an O vacancy with added 2 H near the interface of amorphous SiO2 on β-Ga2O3(-201), 1.0 Å into the β-Ga2O3 from interface 1 / HSE06 (remark: one site in one model; the passivant doesn't stay bonded at the defect; a nearby site is lower; a lower state of another sort isn't counted; includes a wider rearrangement of the stack; its depth differs with its charge; not checked against measurements) / binding energy (positive if bound) relative to 2 separate atoms of interstitial H 5.2 Å into the β-Ga2O3 (Fermi level at the VBM of β-Ga2O3): 0.09 eV